Calculated properties

Q: What does DFT-r2SCAN give for Sb substituting for Pd (SbPd) in TiPdGe [P-62m] (16.7% Sb-doped)?
A: The density of states within about 0.4 eV of the Fermi level is 0.678 states/eV per atom.

Task: estimate the DFT-r2SCAN result for a (110) slab of Sc2Cu2Sn [Cmmm] (t_film = 11.8 Å).
Answer: calculated band gap 0.00 eV

Task: estimate the DFT-HSE06 result for a (010) slab of Sc3FeC4 [Immm] (t_film = 8.6 Å).
Answer: net moment 0.39 μB per atom

Q: What does DFT-PBEsol give for a neutral missing Cu atom (VCu) in PtPd4Cu4 [I4/mmm] (27-atom cell, chemical potentials of the pure elements)?
A: The defect formation energy is 1.61 eV.

Q: What does DFT-PBEsol give for a (010) slab of RbBr2Cl [Cm] (t_film = 5.1 Å)?
A: The surface energy is 0.09 J/m².

Task: estimate the DD-RSH-CAM result for MgZn7O8 [Cm].
Answer: calculated widest gap near the Fermi level 4.064 eV and calculated gap between filled and empty levels 4.064 eV

Task: estimate the DFT (LDA) result for a (110) slab of Ni2AgAl3 [P4/mmm] (t_film = 4.1 Å) (remark: doubtful: it includes the strain energy of another functional's geometry).
Answer: surface energy 1.78 J/m²

Q: What does DFT-PBEsol give for a (0001) slab of MnPt3 [P6_3/mmc] (t_film = 6.7 Å)?
A: The work function is 5.41 eV.

Q: What does DFT-PBEsol give for Al substituting for As in Y8ZnAs3Te4 [R-3m] (1 in 6)?
A: The substitution energy is 3.27 eV.

Task: estimate the DFT-r2SCAN result for a (0001) slab of Fe2Co2Ge [R-3m] (t_film = 8.2 Å).
Answer: surface energy 2.38 J/m²

Q: What does MACE-MPA-0 (machine-learned potential) give for the neutral He interstitial (He_i) in ZnIn2GeO6 [R3] (40-atom cell, chemical potentials of the pure elements)?
A: The defect formation energy is 0.41 eV.

Q: What does GAM give for a neutral missing Te atom (VTe) in Ir2AuTe4 [Fd-3m] (56-atom cell, chemical potentials of the pure elements)?
A: The defect formation energy is 1.60 eV.